Computed values

HfTi7C2N2 in Pmm2, F_N defect (next to 2 Hf and 4 Ti), substituted fraction x = 1/6 / r²SCAN / energy of substitution: 0.8 eV